First-principles data

* Y₃FeAlS₇ [#173]: DFT (r2SCAN) Bader partial charge averaged over Y sites 2.06 e, Bader partial charge averaged over Fe sites 1.07 e, Bader partial charge averaged over Al sites 2.36 e, Bader partial charge averaged over S sites -1.37 e
* Na₅LiFe₂(CO₃)₂(PO₄)₂ [#6]: r2SCAN+U electron effective mass 9.40 m0
* LaMn2CmO6 [Pmc21]: r2SCAN+U magnitude of the Mn quadrupole coupling constant 6.01 MHz, highest nuclear quadrupole resonance frequency of manganese 1.78 MHz
* Ca₈Bi₅As [#82]: r2SCAN+rVV10 Bi 6s orbital occupancy per atom 1.8, occupied Bi 6s band center relative to the Fermi level -10.03 eV, Bi 6p orbital occupancy per atom 4.7, occupied Bi 6p band center relative to the Fermi level -1.40 eV, As 4s orbital occupancy per atom 1.8, occupied As 4s band center relative to the Fermi level -9.58 eV
* Rh₃Ir₂ [#11]: DFT (r2SCAN) density of states at the Fermi level with spin-orbit coupling 1.10 per eV per atom, cohesive energy Ec including the spin-orbit interaction 5.74 eV atom⁻¹
* Y5Ni2Au [I4/mcm]: DFT (r2SCAN) ΔHf -0.43 eV atom⁻¹
* Sc₄Pd₂ZnIn [#166]: DFT (r2SCAN) elastic shear modulus 34.0 GPa, tensile modulus 91.4 GPa, Poisson coefficient 0.34, crystal density 6.21 g/cm^3, bulk modulus of elasticity 97.2 GPa, universal anisotropy index A^U 0.60
* Pb2Ir2O7 [Fd-3m]: DFT (r2SCAN) ΔHf -1.10 eV atom⁻¹
* FrAlS3 [P21/c]: r2SCAN+rVV10 smallest sulfur–sulfur separation d_min 2.11 Å, NN Al–S separation 2.23 Å, NN Fr–S separation 3.62 Å
* LaRhPd [#74]: DFT (r2SCAN) DOS at the Fermi level 0.57 per eV per atom
* LaNiPtSn₂ [#11]: DFT (r2SCAN) Bader partial charge averaged over La sites 1.60 e, Bader partial charge averaged over Ni sites -0.56 e, Bader partial charge averaged over Pt sites -1.51 e, Bader partial charge averaged over Sn sites 0.24 e
* SrMg₄ [#87]: DFT (r2SCAN) Sr 4d projected DOS at the Fermi level (states/eV per Sr atom) 0.85